formula; symmetry; case; method; strain energy [meV/atom]; average of the two in-plane principal stresses (tension taken as positive) [GPa]
413 MAX phase AlTi4N3; -; +1% biaxial strain in the (0001) plane; PET-OMAD-S+D3(BJ) (machine-learned potential); 2.531; 3.721
Li2O; Fm-3m; +0.8% biaxial strain in the (111) plane; MACE-MPA-0+D3(BJ) (machine-learned potential); 0.561; 1.391